Calculated properties

[r2SCAN] Sn2Au5 [C2/m, No. 12]: formation energy = -0.04 eV per atom
[r2SCAN] GaPt4Ni4 [I4/mmm, No. 139]: formation energy = -0.26 eV per atom
[r2SCAN] NaAlTe2 [I4/mcm]: formation energy = -0.83 eV per atom
[r2SCAN] Nb4Sr3O12 [Im-3m, No. 229]: formation energy = -3.12 eV per atom
[r2SCAN] Tc2MoHf [Fm-3m, No. 225]: formation energy = -0.32 eV per atom
[r2SCAN] PdAg2 [C2/m]: formation energy = -0.07 eV per atom
[r²SCAN+rVV10] TaAg3S4 [P-43m, No. 215]: formation energy = -0.52 eV per atom
[r2SCAN] Na7Sr8Mn8CoH48 [P1]: formation energy = -0.32 eV per atom
[vdW-DF3-opt2] CuBiO2 [P21/m, No. 11]: formation energy = -1.01 eV per atom
[r²SCAN+rVV10] PdMnF6 [R-3, No. 148]: formation energy = -2.25 eV per atom
[HSE06] PdY2BaO5 [P4/mbm, No. 127]: formation energy = -2.80 eV per atom
[rev-vdW-DF2] WNbS4 [Pmmn, No. 59]: formation energy = -1.01 eV per atom